crystal  space group  theory  result
Y4Ru2Cu  R-3m  r2SCAN  worst-axis ρ_0λ 25.8 ×10⁻¹⁶ Ω m²
MgCu6Si2  P4/mmm  r2SCAN  zz component of the Mg electric-field-gradient tensor in its principal axis system -0.32 ×10²¹ V/m²; electric field gradient asymmetry η at the magnesium nucleus 0.00; modulus of the magnesium nuclear quadrupole coupling e²Qq/h 1.56 MHz; Mg NQR frequency ν_NQR (highest line) 0.468 MHz; zz component of the Si electric-field-gradient tensor in its principal axis system 0.18 ×10²¹ V/m²; electric field gradient asymmetry η at the silicon nucleus 0.00